At the r2SCAN+rVV10 with HSE06 band edges level, I-42d CuAlSe2(110) on I-42d ZnGeP2(110) (remark: not checked against measurements) shows a valence offset (film less substrate) of -0.33 eV and a conduction offset (film less substrate) of 0.11 eV.
According to r2SCAN+rVV10, L12 HfIr$_{3}$(111) on top of hexagonal MoS$_{2}$(0001) (remark: this method failed a lab check: work of separation) has a work of separation of 1.88 J/m².
According to r2SCAN+rVV10, hexagonal Mg(10-10) on top of orthorhombic GeAsSe(001) (remark: this method failed a lab check: work of separation) has a work of separation of 0.79 J/m².
According to r2SCAN with hybrid band edges, the a-Ge$_{0.9}$In$_{0.1}$O$_{1.95}$/InGaP$_{2}$ interface (remark: a learned potential made the glass; this method failed its lab check) has an electron barrier of 0.846 eV and a hole barrier of 3.683 eV.
According to r2SCAN meta-GGA, largely disordered AuCa on an a-HfSiO$_{4}$ substrate, with 2 interfacial O atoms per nm² (remark: a learned potential made the glass; this method failed its lab check) has an effective work function of 3.561 eV.
At the r2SCAN+rVV10 with HSE06 band edges level, C2/c Ta2O5(111) on P2/c ScNbO4(010) shows a valence offset (film less substrate) of 0.23 eV and a conduction offset (film less substrate) of -0.22 eV.
According to r2SCAN meta-GGA, Ta$_{3}$Al on an a-ZrO$_{2}$ substrate (remark: a learned potential made the glass) has a work function of the parted electrode of 4.105 eV and a unrelaxed work of separation of 2.759 J/m².
At the r2SCAN+rVV10 level, Pt(111)/ZrO$_{2}$(210) (polar orthorhombic hafnia structure) (remark: this method failed a lab check: a work of adhesion's change between two substrates) shows a work of separation of 1.51 J/m², a work of adhesion (at most twice the metal's surface energy) of 1.51 J/m² and a contact angle of 106 degrees.
At the r2SCAN with HSE06 band edges level, Si(111) covered by RhSi, with Pt segregated at the interface (remark: this method failed its lab check) shows an electron barrier of 0.71 eV and a hole barrier of 0.41 eV.
According to r2SCAN+rVV10 with HSE06 band edges, a cubic Fe(100)/tetragonal Ba$_{3}$In$_{2}$O$_{6}$(001) Schottky contact (remark: this method failed a lab check: a barrier's change between two metals on one substrate) has an electron barrier of -0.37 eV and a hole barrier of 2.49 eV.
At the r2SCAN+rVV10 with HSE06 band edges level, a monoclinic NbAs$_{2}$(001)/orthorhombic Sb$_{2}$S$_{3}$(100) Schottky contact (remark: this method failed a lab check: a barrier's change between two metals on one substrate) shows an electron barrier of 0.71 eV and a hole barrier of 1.07 eV.
At the r2SCAN+rVV10 level, Imma MgB7(001) on R-3m Bi2GeTe4(0001) shows a work of separation of 1.41 J/m², a shortest distance across of 2.22 Å and an interface dipole of -0.49 eV.